First-principles data

H-terminated Si(110) (one H per surface Si atom), etch step (*Si)(*SiH)2Si(OH) + HF(g) → (*Si)(*SiH)SiF(OH) + *SiH2 (HF breaking the Si-Si chain bond), lateral cell size: 1.25 nm² by rev-vdW-DF2//r2SCAN+rVV10 (remark: r2SCAN+rVV10 missed its lab check on barriers) => activation barrier (from the adsorbed state) 1.76 eV, transition-state energy (relative to the separated reactants) 1.33 eV, reverse barrier 1.47 eV
amorphous SiO2 slab carrying 4.1 F atoms per nm² of surface, etch step (*O)2SiF2 + CF3(g) → (*O)SiF2(CF3) + *O• (CF3• breaking the Si-O back bond, from the Si side), site starting with two Si–F bonds (1.56, 1.58 Å) and two Si–O bonds (1.60, 1.61 Å) on one Si, rupture of the 1.61 Å bond, 1.45 nm² per cell by rev-vdW-DF2//r2SCAN+rVV10 (remark: r2SCAN+rVV10 missed its lab check on barriers; a lower path may exist; one patch of a glass that a learned potential made; one site of one small amorphous model; semilocal DFT tends to lower or remove radicals' barriers; the surface is metastable, as it has a lower form) => activation barrier (from the adsorbed state) 2.50 eV, transition-state energy (relative to the separated reactants) 2.38 eV, reverse barrier -0.05 eV, overall barrier (largest rise from any state to a later one) 2.55 eV
Cl-covered Si(001)-2×1, strained by +3.0% in its plane, reaction Ge (second layer) + Si (top layer) → Ge (top layer) + Si (second layer) (direct exchange between the top two layers; the two bonded atoms swap places directly, with no adatom or vacancy to help), 2.51 nm² cell by r2SCAN+rVV10 (remark: not checked against measurements) => activation barrier 3.58 eV, reverse barrier 3.23 eV